DFT results

Task: estimate the r2SCAN result for Rh4SiAs3 [Pm].
Answer: interband contribution to ε2 at 3 eV 17 and interband contribution to ε2 at 5 eV 12

Task: estimate the r2SCAN result for the Nd-Cu-Ag compound NdCu4Ag [F-43m].
Answer: volume-normalized absorption cross section of a small nanosphere in water (400–700 nm) 19 μm²/μm³ and volume-normalized absorption cross section of a small nanosphere in water (700–1350 nm) 7.3 μm²/μm³

When Sr2SiO4 (orthorhombic, Pnma) is measured, the density is 4.5 g/cm³ (298 K).
Task: estimate the r2SCAN result for Sr2SiO4 (strontium orthosilicate) [P21/m].
Answer: ρ 4.43 g cm⁻³

Task: estimate the r2SCAN + spin-orbit coupling result for the V-Cr-Fe compound V3CrFe2 [Cmmm].
Answer: MAE per unit volume 0.039 MJ/m³, magnetocrystalline anisotropy (MCA) 0.0031 meV per magnetic atom and spin magnetisation 0.18 T

Task: estimate the r2SCAN result for the Ba-Ag-Ga compound Ba2Ag5Ga3 [P-4m2].
Answer: electron occupation of the 5p subshell per barium atom 6.0, barycentre of the filled part of the Ba 5p band referenced to the Fermi energy -13.79 eV, electron occupation of the 4d subshell per silver atom 9.9, barycentre of the filled part of the Ag 4d band referenced to the Fermi energy -4.90 eV, electron occupation of the 4s subshell per gallium atom 1.3 and barycentre of the filled part of the Ga 4s band referenced to the Fermi energy -6.24 eV

Q: What does r2SCAN give for the Ca-Pt-In compound CaPt2In5 [Immm]?
A: The nearest-neighbour bond length d(Pt–In) is 2.66 Å and the nearest-neighbour bond length d(Ca–Pt) is 3.36 Å.

Q: What does r2SCAN give for the Mg-Pd-Pt compound Mg6PdPt [R-3m]?
A: The Re εr at 633 nm wavelength is -2.1 and the dielectric loss factor ε″ at 633 nm wavelength is 8.0.

Q: What does HSE06 give for CsRbAgAs (cesium rubidium silver arsenide) [P21/m]?
A: The calculated band-gap energy is 1.68 eV.

Q: What does r2SCAN give for the Pd-Cu-In compound Pd2CuIn [Pmmn]?
A: The Drude plasma energy ħΩ_p is 6.94 eV, the vF,rms is 9.86 ×10⁵ m/s, the ρλ is 10.3 ×10⁻¹⁶ Ω m², the minimum plasma frequency is 5.71 eV, the largest principal plasma frequency is 7.58 eV and the product of resistivity and electron mean free path along the most favourable axis is 8.52 ×10⁻¹⁶ Ω m².

Q: What does HSE06 give for Cr3Sr5O12Cl [P63]?
A: The calculated band-gap energy is 2.29 eV.

Q: What does HSE06 give for BaCa(BO3)F (barium calcium fluoroborate) [Cm]?
A: The calculated direct band gap is 5.70 eV and the calculated SOC-corrected band gap is 5.64 eV.

Q: What does r2SCAN+U give for NiCu2GeO4 [Fmm2]?
A: The g(EF) is 0.13 per eV per atom.

Task: estimate the r2SCAN+rVV10 result for C12H16B2CaO6 [P-1].
Answer: a-axis electron effective mass 0.99 m0 and b-axis electron effective mass 2.7 m0

Task: estimate the r2SCAN+rVV10 result for Fr2US4 [I4/mmm].
Answer: E(VB) − E(VB−1) 0.00 eV

Q: What does r2SCAN give for TiEuO3Br [C2/m]?
A: The heat of formation is -3.01 eV/atom.

Task: estimate the r2SCAN+rVV10 result for ordered Sb2Se1.5S1.5 [P21/m].
Answer: b-axis electron effective mass 0.18 m0, effective electron mass at 7° to the a direction 1.2 m0 and effective electron mass at 7° to the ab-plane normal 2.6 m0

Task: estimate the HSE06 result for Tl2NiO4 [Ima2].
Answer: calculated band-gap energy 0.84 eV

Task: estimate the r2SCAN+rVV10 result for C8H6Br2O4 [P21/c].
Answer: average electron effective mass 4.60 m0

Task: estimate the r2SCAN result for K3CmSb2O6 [P-3m1].
Answer: electron occupation of the 3p subshell per potassium atom 6.0, barycentre of the filled part of the K 3p band referenced to the valence band edge Ev -13.08 eV, Cm 6d PDOS per atom integrated over occupied states 1.3, occupied Cm 6d band center relative to the VBM -3.15 eV, Cm 5f PDOS per atom integrated over occupied states 7.1 and occupied Cm 5f band center relative to the VBM -0.87 eV

Q: What does HSE06 give for Ba2CeCu2Te5 [C2/m]?
A: The maximum absolute site-projected moment within Ce spheres is 1.00 μ_B.

Q: What does r2SCAN+U give for BiMnF5 (bismuth manganese fluoride) [C2/c] (remark: elastically unstable)?
A: The elastic modulus c44 is 29.7 GPa, the elastic modulus c55 is 42.1 GPa, the elastic modulus c66 is -0.8 GPa, the elastic modulus c15 is 5.6 GPa, the elastic modulus c25 is -7.9 GPa and the elastic modulus c35 is -5.3 GPa.

Task: estimate the r2SCAN result for Y8C4Bi [C2/m].
Answer: volume dependence of the magnetic moment, ∂ln m/∂ln V 0.60 and bulk modulus −V(∂P/∂V) 68.7 GPa

Task: estimate the r2SCAN result for the Ba-Rh-Sn compound Ba2Rh5Sn4 [Fmmm].
Answer: EFG Vzz (Ba) 9.62 ×10²¹ V/m², asymmetry parameter of the electric field gradient at Ba 0.94, Ba quadrupolar coupling magnitude 54.9 MHz, maximum barium nuclear quadrupole resonance (NQR) frequency 31.2 MHz, EFG Vzz (Sn) -16.4 ×10²¹ V/m² and asymmetry parameter of the electric field gradient at Sn 0.52

Task: estimate the r2SCAN result for RaPdF6 (radium palladium fluoride) [R-3m].
Answer: mean Bader atomic volume of radium 26.4 Å^3, mean Bader atomic volume of palladium 10.4 Å^3 and mean Bader atomic volume of fluorine 14.3 Å^3

Task: estimate the r2SCAN result for Ba3Rh2RuO9 [R3m].
Answer: elastic modulus c11 191 GPa, elastic modulus c12 71.8 GPa, elastic modulus c13 66.2 GPa, elastic modulus c33 188 GPa, elastic modulus c44 30.8 GPa and elastic modulus c14 1.5 GPa

Task: estimate the r2SCAN result for CaZnCl4 (calcium zinc chloride) [I41/a].
Answer: nearest-neighbour bond length d(Zn–Cl) 2.29 Å and nearest-neighbour bond length d(Ca–Cl) 2.83 Å

Q: What does r2SCAN give for Ba4GdSbO8 [Cmmm]?
A: The effective density of states for holes at T = 300 K is 1.6e+20 cm^-3, the energy offset ΔE to the next same-spin valence band is 0.39 eV and the absolute energy difference between the majority- and minority-spin VBMs is 0.30 eV.

Q: What does r2SCAN give for LaMgPt2Ga [I-4m2]?
A: The CIELAB lightness L* is 75, the CIE a* is 7, the b* is 13 and the C* is 15.

Task: estimate the r2SCAN+rVV10 result for Rb3Sr2NpSe6 (rubidium strontium neptunium selenide) [C2/m].
Answer: electron occupation of the 4p subshell per rubidium atom 6.0, barycentre of the filled part of the Rb 4p band referenced to the valence band edge Ev -10.38 eV, electron occupation of the 6d subshell per neptunium atom 2.5, electron occupation of the 5f subshell per neptunium atom 3.9, barycentre of the filled part of the Np 5f band referenced to the valence band edge Ev -0.88 eV and electron occupation of the 4p subshell per selenium atom 5.0

Q: What does r2SCAN + spin-orbit coupling give for Rb2KGa3F12 [R-3m]?
A: The SOC-induced valence-band spin splitting is 0.00 meV, the valence-band spin-splitting coefficient α is 0.00 eV Å, the conduction-electron spin splitting is 0.00 meV and the k-linear conduction-band spin-splitting coefficient is 0.00 eV Å.

Q: What does HSE06 give for BaNpTcO6 (barium neptunium technetium oxide) [P312]?
A: The calculated direct band gap is 2.42 eV.

Q: What does r2SCAN+U shifted to the HSE06 gap give for Ba5Fe3W2O15 [C2/m]?
A: The refractive index n (λ → ∞) is 2.30, the electronic contribution to the dielectric constant is 5.29, the index of refraction n for 589 nm light is 2.38, the Δn(λ → ∞) is 0.073, the birefringence Δn at 589 nm is 0.028 and the energy at which direct absorption first reaches 1 per micrometre is 1.32 eV.